compound; symmetry; case; method; remark; result
O interstitial in an amorphous Ga-Zn mixed oxide (Ga:Zn = 2:1 by moles of metal); -; Fermi level at the CBM, chemical potential set by ½O2, site forming a peroxide-type O–O dimer in the 0 charge state, with Ga neighbors at 2.06 and 2.22 Å from one atom and 1.95 and 2.08 Å from the other; r2SCAN; "a learned potential made the glass; not checked against measurements, and a related check on crystals missed; one site in one model"; "E^f (q = 0) 1.02 eV; E^f (q = -2) -1.29 eV"
the gas-phase oxidative addition Pt(CH3)2(CO) + NH3 → PtH(CH3)2(NH2)(CO); -; -; ωB97M-V//ωB97X-D3(BJ); -; "ratio of the Eckart tunneling-corrected to the uncorrected rate constant for the highest TS at 100 °C 1.3; ratio of the Eckart tunneling-corrected to the uncorrected rate constant for the highest TS at 200 °C 1.2; ratio of the Eckart tunneling-corrected to the uncorrected rate constant for the highest TS at 300 °C 1.1; ratio of the Eckart tunneling-corrected to the uncorrected rate constant for the highest TS at 400 °C 1.1"
CH2NCH2* dissociation into CH2N* and CH2* on the Hf/N-terminated HfN(100) surface; -; -; RPBE//rev-vdW-DF2; the program warned about an electronic state; activation barrier relative to the adsorbed reactant 1.12 eV
uncoated TiN(100) substrate; -; ordered monolayer of the carboxylic acid C3H6O2 (R-COOH → RCOO* + ½ H2, R = ethyl), molecular coverage 3.74 nm⁻², 1 per periodic cell; optB88-vdW on rev-vdW-DF2 geometries; not checked against measurements; grafting energy per molecule from the vapour onto the ungrafted surface (favourable when negative) -2.60 eV
CH3CCHC adsorbed on the Al-terminated θ-CuAl2(001) surface; -; -; r2SCAN+rVV10//rev-vdW-DF2; "the same calculation in rev-vdW-DF2 missed its lab check; the surface itself rearranges"; formation energy ΔE_f with respect to gaseous CH4 and H2 4.83 eV
gas-phase dissociation SnH2(OMe) → SnH2 + OCH3; -; -; CCSD(T)//ωB97X-D3(BJ); not checked against measurements; bond strength (BDE, 0 K) 2.20 eV
nickel (Ni); Fm-3m, no. 225; fully relaxed (111)[11-2] shear deformation; PBEsol; -; modulus of rigidity at low strain 84 GPa
the gas-phase dissociative electron attachment e⁻ + Ph → C6H4 (SMILES c1ccccc#1) + H⁻; -; parent molecule: phenyl radical; CCSD(T)//ωB97X-D3(BJ); not checked against measurements; thermochemical reaction threshold ΔE(0 K) 2.74 eV
amorphous TiO2 with 4.1 OH/nm²; -; MoO2Br2 adsorbed, A = 1.46 nm² per cell; r2SCAN+rVV10; one patch of a glass that a learned potential made; "shortest adsorbate–surface Mo–O distance (Mo of the adsorbate, O of the surface) 2.16 angstrom; shortest adsorbate–surface O–Ti distance (O of the adsorbate, Ti of the surface) 2.20 angstrom; shortest adsorbate–surface Br–Ti distance (Br of the adsorbate, Ti of the surface) 3.09 angstrom; maximum relative elongation of the molecule's Mo–Br bonds on adsorption 10 %; net Bader charge on the adsorbed molecule -0.10 e"
Ir(CO)3 + Br channel of gas-phase IrBr(CO)3 dissociation; -; -; r2SCAN-D4//ωB97X-D3(BJ); not checked against measurements; bond strength (BDE, 0 K) 3.45 eV
interstitial O in a stack of monoclinic HfO2(001) between Ti3AlC(001) electrodes; -; 1.9 Å from the electrode's outer plane at interface 1, 7.5×10¹³ per cm²; r2SCAN; one site in one model; "Bader electron transfer from the defect to the electrode -0.84; shortest bond length of the O atom, to Al 1.86 angstrom; Bader charge on O -1.53 e"
Se monovacancy in a freestanding 1T-phase PtSe2 monolayer; -; -; HSE06; "depends on the cell's size; a hybrid suits the metal reservoir poorly; not checked against measurements"; "neutral-state formation energy with the Se chemical potential set to elemental solid Se 2.09 eV; neutral defect formation energy (Pt-rich) 1.31 eV; neutral defect formation energy (Se-rich) 2.09 eV"
the aqueous cleavage of the Ge-O bond of Ge(OH)3-OSiH3 (a cluster model of SiGe's oxide) by HBr; -; 3 further explicit waters, etchant at 1 mol/L, its parts already together, associative path; LC-ωPBE-D3(BJ)/SMD//B3LYP-D4; "this method missed its lab check; the change with temperature is unreliable"; base-10 logarithm of the per-bond Eyring rate in s⁻¹ at 80 °C and a pre-associated etchant concentration of 1 mol L⁻¹ 3.8
gaseous Ti(OMe)3; -; name: trimethoxotitanium; ωB97M-V without VV10//ωB97X-D3(BJ); -; permanent electric dipole moment 0.04 D
elementary step Rh(cyclo-CCHCHCHCH)(C2H4)2* → Rh(C2H4)2* + cyclo-CCHCHCHCH* on RhAl(110) (Al/Rh-terminated); -; -; RPBE//rev-vdW-DF2; this method puts whole depositions too far uphill; reaction energy with each species adsorbed separately -0.32 eV
ZnTe; F-43m; Zr on Zn's site; HSE06; "spin-orbit coupling matters here, and is left out; less sure for a partly filled d or f shell"; "trap level E_t − E_v (+2/+1) 0.61 eV; trap depth E_c − E_t (+2/+1) 1.71 eV; trap level E_t − E_v (+1/0) 1.37 eV; donor ionization energy (+1/0) 0.96 eV; acceptor ionization energy (0/-1) 2.04 eV; trap depth E_c − E_t (0/-1) 0.28 eV"